First-principles data

optB88-vdW gives rhombohedral In₂GaAlO₆ [R3] a directionally averaged hole effective mass (harmonic mean) of 1.721 m₀.

optB88-vdW gives a 2D sheet of copper aluminum ditelluride (remark: doubtful) a directionally averaged hole effective mass (harmonic mean) of 0.400 m₀.

BLYP predicts that cubic titanium dioxide [Fm3̄m] has a directionally averaged hole effective mass (harmonic mean) of 0.584 m₀. When TiO2 (anatase, I41/amd) is measured, the hole mass is 0.8 m_e.

revPBE gives trigonal Cd₅ZnS₃Se₃ [P3m1] a directionally averaged hole effective mass (harmonic mean) of 0.336 m₀.

GLLB-SC gives Ba6SiGeO10 [I-42m] (remark: doubtful) a directionally averaged hole effective mass (harmonic mean) of 1.297 m₀.

GGA-PBEsol predicts that B8 magnesium telluride ((101̄0)-plane biaxial strain: +2%) has a directionally averaged hole effective mass (harmonic mean) of 0.312 m₀, a strain-induced change in total energy of 5.424 meV/atom and an avg. in-plane stress (+ = tension) of 1.673 GPa.

LDA gives orthorhombic BTO [Amm2] ((010)-plane biaxial strain: -1.5%) a directionally averaged hole effective mass (harmonic mean) of 1.161 m₀.

vdW-DF-cx gives trigonal Y₂Ge₂Te₅ [P3̄m1] a directionally averaged hole effective mass (harmonic mean) of 0.581 m₀.

GGA-PBEsol gives triclinic Mg₄SnGeSi₂N₈ [P1] (uniaxial strain ε = -1% along [001]) a directionally averaged hole effective mass (harmonic mean) of 1.696 m₀, a strain-induced change in total energy of 0.684 meV/atom and a uniaxial stress (+ tensile, − compressive) of -1.892 GPa.

r²SCAN predicts that La4N3F3 [P2/m] (-1.5% biaxial strain in the (001) plane) (remark: doubtful) has a directionally averaged hole effective mass (harmonic mean) of 1.530 m₀.

GGA-PBE predicts that tetragonal SrCaZr₂O₆ [P4/mmm] (remark: doubtful) has a directionally averaged hole effective mass (harmonic mean) of 1.248 m₀.

LAK gives tetragonal ScInN₂ [P4/mmm] (remark: doubtful) a directionally averaged hole effective mass (harmonic mean) of 0.560 m₀.